loss of neutral Me-amd from Mg(OH)(Me-amd) by dissociative electron attachment in the gas phase, forming Mg(OH)⁻, Me-amd: N,N'-dimethylacetamidinato
functional: PBE0-D3(BJ)//ωB97X-D3(BJ)
remark: not checked against measurements
thermodynamic threshold energy at 0 K: 3.02 eV

gas-phase dissociative ionization e⁻ + CrO2(OH)(OiPr) → CrO2(OH) + OiPr⁺ (rearranged) + 2 e⁻
functional: PBE0-D3(BJ)//ωB97X-D3(BJ)
remark: not checked against measurements; the double hybrid and the other functionals disagree
thermodynamic threshold energy at 0 K: 8.62 eV

gas-phase dissociative electron attachment e⁻ + LaCl₃(py) → LaCl₂(py)⁻ + Cl, py: pyridine
functional: ωB97M-V//ωB97X-D3(BJ)
remark: not checked against measurements
thermodynamic threshold energy at 0 K: 3.17 eV

gas-phase dissociative ionization e⁻ + W(CO)5(PMe3) → W(CO)4(PMe3)⁺ + CO + 2 e⁻
functional: r²SCAN-D4//ωB97X-D3(BJ)
remark: not checked against measurements
thermodynamic threshold energy at 0 K: 9.56 eV